Compound; Symmetry; Theory; Result
YScCTe; P-3m1; r²SCAN; "distance between the nearest scandium and carbon atoms 2.45 Å; distance between the nearest yttrium and carbon atoms 2.53 Å; distance between the nearest scandium and tellurium atoms 2.95 Å"
Mg5Pt2Bi2; Cmce; r²SCAN; "distance between the nearest magnesium and platinum atoms 2.67 Å; distance between the nearest magnesium and bismuth atoms 3.11 Å"
Hf4SnC2P; P-6m2; r²SCAN; "distance between the nearest hafnium and carbon atoms 2.29 Å; distance between the nearest hafnium and phosphorus atoms 2.62 Å; distance between the nearest hafnium and tin atoms 3.07 Å"
HoGa6; P4/nbm; r²SCAN; "dNN(Ga–Ga) 2.42 Å; distance between the nearest holmium and gallium atoms 3.03 Å"
Zr7Co2Pd2; Imm2; r²SCAN; "distance between the nearest zirconium and cobalt atoms 2.52 Å; distance between the nearest zirconium and palladium atoms 2.77 Å"
La4Rh3; R-3m; r²SCAN; distance between the nearest lanthanum and rhodium atoms 3.05 Å
Ra2GdTaO6; Fm-3m; r²SCAN; "distance between the nearest tantalum and oxygen atoms 2.00 Å; distance between the nearest gadolinium and oxygen atoms 2.29 Å; distance between the nearest radium and oxygen atoms 3.04 Å"
Sr2Au3In6; P-62m; r²SCAN; "distance between the nearest gold and indium atoms 2.71 Å; distance between the nearest strontium and gold atoms 3.51 Å"